First-principles data

1. ZrAlB4 in Pmmm, +1% biaxial strain in the (001) plane: r2SCAN density of states within about 0.2 eV of the Fermi energy 0.156 states/eV per atom
2. trigonal titanium molybdenum carbide (TiMoC) in P3m1, #156: r2SCAN density of states within about 0.2 eV of the Fermi energy 0.468 states/eV per atom, Fermi velocity averaged over the Fermi surface 2.020 10⁵ m/s
3. rhombohedral SiMoN2 in R-3m, #166: PBE density of states within about 0.2 eV of the Fermi energy 0.320 states/eV per atom, Fermi velocity averaged over the Fermi surface 5.687 10⁵ m/s
4. tetragonal Al-Co-Cu compound Al2CoCu in P4/mmm, #123: PBEsol density of states within about 0.2 eV of the Fermi energy 0.484 states/eV per atom, Fermi velocity averaged over the Fermi surface 4.419 10⁵ m/s